1. Ti GB diffusion in fcc Cu (along the Σ3(111)[11̄0] STGB): PBEsol (remark: the same calculation in r2SCAN missed its lab check) energy of substitutional Ti relative to the lowest-energy Ti configuration there 0.00 eV, ΔE(Ti_Cu–V_Cu) vs. the lowest-energy Ti configuration there 1.18 eV
2. Ti(CH₃)Cl₂(ads) on Ti₅Si₃(0001) with Si/Ti termination: rev-vdW-DF2 (remark: the program warned about an electronic state) minimum Ti(ads)-Ti(surf) bond distance 2.64 angstrom, d(Ti_ads–Si_surf), shortest 2.70 angstrom, d(C_ads–Ti_surf), shortest 2.33 angstrom, d(Cl_ads–Ti_surf), shortest 2.45 angstrom, d_Ti–C of the adsorbed species 2.21 angstrom, maximum C-H bond length within the adsorbate 1.12 angstrom
3. a-In-Ga-O (cation ratio In:Ga = 1:5), O atom (bonded to 4 Ga at 1.90 to 2.08 Å), defect-free, melt-quenched sample 7: r2SCAN (remark: such values missed their lab check; a learned potential made the glass) NQCC C_Q for ¹⁷O 2.28 MHz, quadrupole asymmetry parameter η 0.71
4. MoSi₂ (I4/mmm), freestanding 1.19 nm (101) film, 12-atomic-layer slab, both surfaces Si-terminated, unrelaxed spacing of 0.99 Å to the subsurface Mo layer, ordered N adlayer (7.4 atoms/nm²) on the top surface, T = 300 K, transport along [010]: RPBE on rescaled r²SCAN geometries (remark: not checked against measurements; partly reconstructed from the ideal cut) conductance per unit width in the ballistic limit (Fermi energy shifted by -0.2 eV) 8.15 G₀/nm, conductance per unit width in the ballistic limit (Fermi energy shifted by -0.1 eV) 6.39 G₀/nm, conductance per unit width in the ballistic limit (Fermi energy shifted by +0.1 eV) 5.09 G₀/nm, conductance per unit width in the ballistic limit (Fermi energy shifted by +0.2 eV) 4.12 G₀/nm
5. gas-phase ligand exchange CoCl2 + SiH3N(CH3)2 → Co(N(CH3)2)Cl + SiH3Cl: r²SCAN-D4//ωB97X-D3(BJ) (remark: not checked against measurements) reaction enthalpy ΔHr (298 K) 23.0 kJ/mol
6. theta-Al₂O₃, missing Al atom complexed with a N atom occupying an O lattice site, charge 0, spin 1, on the Al site with 4 O at a mean 1.77 Å and the O site with 3 Al at a mean 1.83 Å, about Cs symmetry, nucleus: Al with 4 O at 1.76 to 1.84 Å and 1 N at 2.30 Å, 2.3 Å from the atom with the most spin, mean of 2 alike: HSE06 (remark: the isotropic part lacks core polarization) ²⁷Al principal hyperfine constant Aii (smallest in magnitude) -0.67 MHz, intermediate-magnitude principal value of the ²⁷Al hyperfine tensor -5.98 MHz, principal ²⁷Al hyperfine coupling of largest magnitude -6.10 MHz
7. Mo (Im3̄m), pair of substitutional tungsten (replacing molybdenum) and interstitial nitrogen atoms, supercell of 108 sites, pair distance 3.55 Å, 2 shared host neighbours, N with 6 neighbouring Mo: r2SCAN change in relaxation volume upon pair formation 0.0 Å³, largest displacement among the host lattice atoms 0.36 angstrom, q_Bader(W) -0.16 e, minimum W-Mo distance 2.72 angstrom, distance of the tungsten atom from its nominal lattice position 0.02 angstrom, q_Bader(N) -1.51 e
8. pristine β-Si₃N₄(101̄0), etch step ClF3(g) → ClF2 (on 2 N) + F (on 1 Si), with the surface's N-Si and N-Si parted (ClF3 breaking its Cl-F bond), in-plane cell area of 1.32 nm²: HSE06-D3(BJ)//r²SCAN+rVV10 calculated gap between the highest occupied and lowest unoccupied levels of the thin slab before reaction, including surface states 2.74 eV, energy of the highest occupied state of the initial slab, referenced to vacuum -5.70 eV, LUMO level of the slab before the etch step (E_vac = 0) -2.96 eV, calculated E_gap (thin slab, incl. surface states, products adsorbed) 2.94 eV
9. bixbyite In₂O₃, interstitial H complexed with a C atom occupying an O lattice site, charge 0, spin 1/2, about C1 symmetry, nucleus: In with 5 O at 2.15 to 2.26 Å, 1 C at 2.16 Å and 1 H at 2.41 Å, 2.16 Å from the atom with the most spin: PBEsol on HSE06 geometries (remark: this charge is never the stable one; the isotropic part lacks core polarization) ¹¹⁵In isotropic hyperfine constant -68.3 MHz, axial hyperfine parameter b for indium-115 (with A∥ = a + 2b) 12.6 MHz
10. a Si vacancy near the interface of Si2N2O on Si(001), 9.0 Å into the Si from interface 2, at a site bonded to 4 Si: HSE06 (remark: one site in one model; the defect moves or rebonds away from this site) total spin magnetization in charge state -1 1 μ_B, shortest distance between Si atoms on opposite sides of the vacancy, charge state -1 2.41 angstrom, largest atomic Hirshfeld spin population, on Si, charge state -1 0.47 μ_B
11. WH₃Cl₃ + H₂ → WH₄Cl₂ + HCl (gas-phase protonolysis): r²SCAN-D4//ωB97X-D3(BJ) (remark: the same calculation in ωB97M-V missed its lab check on activation energies; a lower saddle may exist) ΔH‡(298 K) relative to separated reactants on the singlet surface 117.2 kJ/mol
12. GaP (F4̄3m), substitutional Ni on the Ga site at the P-core 30° Shockley partial, Burgers vector 1/6⟨112⟩, line along ⟨110⟩, glide plane (111), core structure: glide set, with its core atoms paired along the line, one defect per 15.4 Å of line: HSE06 on r²SCAN geometries (remark: the same calculation in r2SCAN missed its lab check in Si; one charge is missing in this method; includes the potential of a charged line, which depends on the cell) Eb to the dislocation (Eb > 0 attractive), EF − E_VBM = 0.36 eV 0.11 eV, Eb to the dislocation (Eb > 0 attractive), EF − E_VBM = 1.34 eV 0.75 eV
13. HfO₂ (Pca2₁), Si atom occupying a Hf lattice site complexed with a Sc atom occupying a Hf lattice site, lowest-energy configuration for each charge state: r2SCAN (remark: the supercell may bias an open shell's anisotropy; not checked against measurements) minimum principal component of the elastic dipole tensor, charge state -2, Fermi level at the valence band maximum (positive for expansion) 2.6 eV, middle of the three eigenvalues of the elastic dipole P, charge state q = -2, Fermi level pinned at the VBM, P > 0 for expansion 7.0 eV, highest principal component of the elastic dipole tensor, P_max (charge state -2, Fermi level at the valence band maximum, positive for expansion of the host) 10.3 eV
14. SiBrI₃* scission to SiI₃* + Br* on Si-terminated ZrSi₂ (021) (axis convention c < a < b): RPBE//rev-vdW-DF2 (remark: an adsorbed state has a lower form, perhaps behind a barrier; the surface itself rearranges; only an estimate, as no saddle converged; the reactant is unbound in this method, so this means little) forward barrier Ea,fwd, referenced to the adsorbed reactant 0.44 eV
15. zircon-type HfSiO₄, Mn atom occupying a Hf lattice site, spin-polarized, total moment 5 μB at charge state +2 and 4 μB at charge state +1: HISS (remark: the spin is unsure; one vibration describes it poorly; from an extrapolated curve; such values missed their lab check) HR factor, q = +2, starting at the q = +1 geometry 55
16. α-cristobalite SiO2(101) with 4.9 single silanols per nm², band of the antisymmetric deformation of CH3 bonded to Si (4 modes per cell) at the reacting site after the step O-H* + SiMe3(NC4H8) → O-SiMe2(NC4H8)* + CH4, 1.6 nm² cell: rev-vdW-DF2 (remark: such values missed their lab check in r2SCAN+rVV10; the product may have lower forms) intensity-weighted centroid of the harmonic frequencies 1408 cm⁻¹
17. otherwise H-covered 4H-SiC(0001), reaction H(g) + NH2* → NH* + H2(g) (abstraction by a radical) at a surface Si atom, a neighbouring Si bears H, 0.98 nm² cell: r²SCAN+rVV10 Bader atomic charge Q(N) of the reacting atom in the transition-state structure -1.30 e
18. P in place of an interfacial Ru atom in the RuAl(110)/Ti(0001) coincidence cell, areal solute density 1/1.26 nm⁻², commensurate 10:18 surface cells, θ = 5.3°, ε(Ti) = -2.2%, -4.2%: r2SCAN (remark: not checked against measurements; an idealized interface, with no sites tried inside the Ti; the conductor would break within itself first) surface segregation energy of a substitutional solute from bulk RuAl onto the RuAl fracture surface (< 0 when bound) -2.00 eV
19. dissociation of adsorbed AlH(CH₂CHCH₂) into Al(CH₂CHCH₂)* and H* on Al-terminated Ni₂Al₃(101̄1): harmonic transition-state theory on optB88-vdW//rev-vdW-DF2 (remark: the same calculation in rev-vdW-DF2 missed its lab check on barriers) log10 of the rate constant of the forward reaction in s⁻¹ at 200 °C 9.5, log10 of the rate constant of the forward reaction in s⁻¹ at 300 °C 10.2, log10 of the rate constant of the forward reaction in s⁻¹ at 400 °C 10.7, log10 of the reverse rate constant in s⁻¹ at 300 °C, per site at unit coverages 10.5
20. monoclinic ZrO2 (P21/c), La on Zr's site next to N on O's site, charge -1, spin 1/2, on the O site with 4 Zr at a mean 2.21 Å, about C1 symmetry, nucleus: Zr with 6 O at 2.05 to 2.36 Å and 1 N at 2.19 Å, 2.19 Å from the atom with the most spin: DD-PBE0 on HSE06 geometries (remark: this charge is never the stable one) quadrupolar coupling constant of ⁹¹Zr -30.8 MHz, atomic spin population (Voronoi partitioning) -0.004 electrons
21. gas-phase reaction CHCCHCCO → CHCCHC + CO: PBE0-D3(BJ) (remark: not checked against measurements; a species has a lower, rearranged form) heat of reaction, ΔH, at 298 K 416.4 kJ/mol, entropy of reaction at 298 K and 1 bar 163 J/(mol K)
22. an extra Ge atom in organosilicate glass (SiCOH) with CH2 as a quarter of its bridges, charge +1, Fermi level at mid-gap, mean over cells' lowest sites: r2SCAN (remark: not checked against measurements; the glass is a bond-switching model) solution energy with bulk germanium as the reference state 3.41 eV, solution energy relative to a free Ge atom -0.46 eV
23. carbon substituting for oxygen together with added fluorine near the amorphous SiO₂/amorphous InGaZnO₄ interface, in the amorphous InGaZnO₄, 1.7 Å away from interface 1: HSE06 (remark: one site in one model; includes a wider rearrangement of the stack; an unsure charge correction; its depth differs with its charge; not checked against measurements) DFT reaction energy of passivation against F₂ molecules, EF at mid-gap in amorphous InGaZnO₄ (negative values exothermic) -1.56 eV, passivation reaction energy with HF as source and 1/2 H₂ as by-product, EF at mid-gap of amorphous InGaZnO₄ (negative if exothermic) 1.34 eV
24. antipolar orthorhombic HfO₂ (space group Pbca) with an anion-site C fraction of 3.12% and a compensating O-site vacancy fraction of 3.12%, fully relaxed Hf₃₂C₂O₆₀ supercell: HSE06 on r²SCAN+rVV10 geometries (remark: not checked against measurements) highest occupied level relative to that of the polar Pca2_1 phase, aligned at the anions -1.71 eV, CBM position referenced to the CBM of the polar Pca21 phase, using anion alignment -0.02 eV